{"formula": "TiN(100) (bare) versus OH-terminated a-Al2O3 at 7.2 per nm²", "case": "initial uptake of Mo(C6H6)2 after the inhibitor (dimethylamino)trimethylsilane (100 Pa; a layer with a one-molecule gap in each cell wherever it stays), partial pressure of the precursor: 10 Pa", "xc": "transition-state theory on optB88-vdW//r²SCAN+rVV10 (no better than guessing on published processes)", "remark": "r2SCAN+rVV10 missed its lab check on sticking probabilities; first steps on ideal surfaces, not a film's selectivity; one patch of a glass that a learned potential made; the limits are for a further step that takes 1 s or no time; the slab has a lower form; this approach missed its lab check on selectivity", "lower limit of log10(uptake rate on TiN(100) / uptake rate on Al2O3) at 150 °C": -7.0, "upper limit of log10 of the uptake rate on TiN(100) over that on Al2O3 at 150 °C": 7.9}